Computed values

Crystal; System; Method; Remark; Result
O-covered Mo(110) (0.50 ML, threefold sites, 2×1); "Mo atom (in Cl3MoO; bonded to O and 3 Cl, and to 2 O of the surface) of reacted MoOCl4 (split into Cl3MoO (on Mo and O) and Cl (on Mo)), surface coverage 0.89 nm⁻²"; PBEsol ΔSCF on r2SCAN+rVV10 geometries; "its lab check passed, but had no case like this; other products may be lower; less sure for a transition metal in a compound"; "core-level Mo 3d5/2 binding energy (from the Fermi level, calibrated to one measured line) 229.34 eV; core-level Mo 3d5/2 binding-energy shift (relative to the substrate's own line) 1.44 eV"
adsorbate-free Y2O3(111) in the bixbyite structure; "Mo atom (in ClMoO2; bonded to 2 O and Cl, and to 2 O of the surface) of reacted MoO2Cl2 (split into ClMoO2 (on O and Y) and Cl (on Y)), surface coverage 0.52 nm⁻²"; PBEsol ΔSCF on r2SCAN+rVV10 geometries; "its lab check passed, but had no case like this; its calibration, in a metal, may not carry over; other products may be lower; less sure, as electrons probably drifted into a level that the hole pulls down; functionals disagree widely; less sure for a transition metal in a compound"; core-level Mo 3d5/2 binding energy (from the vacuum level of the adsorbate-free surface, calibrated to one measured line) 236.29 eV
amorphous Al2O3 between Mo(110) electrodes with 6.2 more O per nm²; "added Mo atom (bonded to 4 O at 2.03 to 2.17 Å and 2 Mo at 2.52 to 2.97 Å; 1.9 Å into the amorphous Al2O3 from the electrode's outer plane) at Mo on Al's site (1.9 Å into the amorphous Al2O3 from the electrode's outer plane) in a stack"; LAK ΔSCF on r2SCAN geometries; "atoms' shifts narrowly missed their lab check; one small model of the interface; the stack has a lower, rebuilt form; includes a wider rearrangement of the stack; a final state screened by an electron from the metal, up to 1 eV under the poorly screened one"; "core-level Mo 3d5/2 binding energy (from the Fermi level, calibrated to one measured line) 228.38 eV; core-level Mo 3d binding-energy shift (relative to the mean line inside the electrode without the defect) 0.27 eV"
OH-terminated amorphous Al2O3 (7.2 OH nm⁻²); Mo atom (bonded to 4 N) of intact adsorbed Mo(NMe2)4, surface coverage 0.90 nm⁻²; HSE06 ΔSCF on r2SCAN+rVV10 geometries; "its lab check passed, but had no case like this; one small patch, and a learned potential made the glass; the surface is metastable, as it has a lower form; its calibration, in a metal, may not carry over; at best metastable, as a reacted form is lower; less sure for a transition metal in a compound"; core-level Mo 3d5/2 binding energy (from the vacuum level of the adsorbate-free surface, calibrated to one measured line) 234.93 eV